Simulation summary

orthorhombic SrBa2Ge2Si2Se [Ima2, No. 46] by r2SCAN+rVV10 → net magnetic moment 0.0 μB per atom
monoclinic SnHf3O7 [P21/c, No. 14] by r²SCAN → volume 13 Å³ per atom
orthorhombic WTaSi [Fmmm, No. 69] by r²SCAN → bulk modulus 262 GPa
tetragonal AlRe5WV3 [I4/mmm, No. 139], (114) face by r²SCAN → surface energy 3.7 J/m²
orthorhombic AuAgBa3 [Pnma, No. 62] by r2SCAN+rVV10 → shear modulus 9 GPa, Young's modulus 24 GPa
spinel Sc2CdSe4 by an optimally tuned hybrid with spin-orbit coupling → calculated band gap 1.7 eV
triclinic Hf20KHTe8 [P1, No. 1] by r2SCAN+rVV10 → bulk modulus 54 GPa
Rb2SiTe3 [C2/m] by HSE → calculated least direct gap 1.71 eV
FeSi2 [P4/mmm] by r²SCAN (remark: the magnetic order is undecided) → largest atomic moment 0.18 μB, magnetisation 0.05 T, size of the spin polarisation at Fermi level 73 %, lead of parallel spins over the best other order -0.2 meV per magnetic atom
trigonal CuNiAs2 [P-3m1, No. 164], (01-11) face, NSP calculation by r²SCAN → surface energy 0.8 J/m²
MoRe2As7 [Cmce] by HSE → calculated least direct gap 1.49 eV
orthorhombic CsSbS6 [Pmn21, No. 31] by r2SCAN+rVV10 (remark: with most of the surface rearranged) → flatness of the equilibrium shape 1.47
rhombohedral Sn16In15AuO56 [R-3m, No. 166] by r²SCAN → formation energy -1.7 eV per atom
tetragonal ZnScPO8S [I-4m2, No. 119] by r²SCAN → density 4.00 g/cm³, energy above competing phases 69 meV/atom, cohesive energy 5.18 eV/atom
rhombohedral Sn3V4Ta3C5 [R3m, No. 160] by r²SCAN → shear modulus 89 GPa, Young's modulus 225 GPa
tetragonal Zr3CsTe2 [P4/mmm, No. 123] by rev-vdW-DF2 → formation energy -0.8 eV per atom